DFT results

| Crystal | Symmetry | Case | Theory | Result |
|---|---|---|---|---|
| Ru₃Zn | I4/mmm | - | DFT (LDA) | density of states within about 0.2 eV of the Fermi energy 1.081 states/eV per atom; Fermi-surface average of vF 3.841 10⁵ m/s |
| NiCu₃Al₄ | P4/mmm | - | DFT-PBEsol | density of states within about 0.2 eV of the Fermi energy 0.230 states/eV per atom |
| HfGeS₂ | R3̄m | - | DFT-PBEsol | density of states within about 0.2 eV of the Fermi energy 0.419 states/eV per atom; Fermi-surface average of vF 6.750 10⁵ m/s; GH 24.13 GPa; modulus of elasticity (Hill average) 63.95 GPa; elastic constant C11 111.9 GPa; elastic constant C12 34.98 GPa |
| epsilon-Ti2N | P42/mnm | - | DFT-PBEsol | density of states within about 0.2 eV of the Fermi energy 0.478 states/eV per atom; directionally averaged bare plasma frequency 3.945 eV; basal-plane Drude plasma energy ħω_p 3.243 eV; c-axis Drude plasma frequency 5.065 eV; directionally averaged resistivity–mean free path product 12.43 10⁻¹⁶ Ω m²; ρ0λ within the basal plane 18.77 10⁻¹⁶ Ω m² |
| ordered Ba₀.₅Sr₁.₅CoPdN | Fmmm | biaxial ε∥ = -0.5%, (010) plane | SCAN+rVV10 | density of states within about 0.2 eV of the Fermi energy 0.387 states/eV per atom |
| WVS3Se | P3m1 | +0.5% biaxial strain in the (0001) plane | r²SCAN+D3(BJ) | density of states within about 0.2 eV of the Fermi energy 0.231 states/eV per atom; degree of spin polarisation around EF -64.78 %; maximum local spin moment 0.947 μ_B; strain energy 0.757 meV per atom; direction-averaged in-plane stress σip (positive for tension) 1.262 GPa |
| VIrCo | P6₃/mmc | biaxial ε∥ = -0.75%, (0001) plane | DFT-HSE06 | density of states within about 0.2 eV of the Fermi energy 0.434 states/eV per atom; strain energy 2.864 meV per atom; direction-averaged in-plane stress σip (positive for tension) -5.102 GPa |
| Nb6Cr | C2/m | -0.5% uniaxial strain along [100] | HSE12s | density of states within about 0.2 eV of the Fermi energy 0.915 states/eV per atom; strain energy 0.255 meV per atom; uniaxial stress (+ tensile, − compressive) -0.744 GPa |
| Mo₂RhAl | P4/mmm | - | vdW-DF2 | density of states within about 0.2 eV of the Fermi energy 0.697 states/eV per atom; Fermi-surface average of vF 3.200 10⁵ m/s |
| Ti₂AlN | P6₃/mmc | ε_[11̄00] = +2%, uniaxial | DFT-HSE06 | density of states within about 0.2 eV of the Fermi energy 0.355 states/eV per atom; strain energy 4.975 meV per atom; uniaxial stress (+ tensile, − compressive) 6.085 GPa |
| ordered ZnGa₀.₅Al₀.₅ | C2/m | P = 8 GPa | HISS | density of states within about 0.2 eV of the Fermi energy 0.247 states/eV per atom; Fermi-surface average of vF 15.84 10⁵ m/s |
| BaCu₄As₂ | Cmmm | P = 10 GPa | DFT-HSE06 | density of states within about 0.2 eV of the Fermi energy 0.256 states/eV per atom |
| AuCuGa₄ | P4/mmm | - | LAK | density of states within about 0.2 eV of the Fermi energy 0.281 states/eV per atom |
| NbCuZn | P6̄m2 | lattice parameters set to NbIrZn values | revTPSS | density of states within about 0.2 eV of the Fermi energy 0.668 states/eV per atom; Fermi-surface average of vF 3.174 10⁵ m/s |
| VW | Pm3̄m | - | BEEF-vdW | density of states within about 0.2 eV of the Fermi energy 0.863 states/eV per atom; Fermi-surface average of vF 5.524 10⁵ m/s; directionally averaged bare plasma frequency 7.572 eV; directionally averaged resistivity–mean free path product 5.802 10⁻¹⁶ Ω m² |
| PbGeSi3 | R3m | - | DFT-PBEsol | density of states within about 0.2 eV of the Fermi energy 0.140 states/eV per atom; GH 32.76 GPa; modulus of elasticity (Hill average) 83.88 GPa; elastic constant C11 110.0 GPa; elastic constant C12 46.24 GPa; elastic constant C13 35.34 GPa |